Ba2AuAs (R-3m, no. 166) by r2SCAN+rVV10 → average volume per atom 36.9 Å3/atom
Li2Be2AsP (P4/nmm, no. 129), temperature: 300 by r2SCAN → lattice thermal conductivity κ_L in the c direction at room temperature from the phonon BTE with the r2SCAN functional 2.48 W/(m K)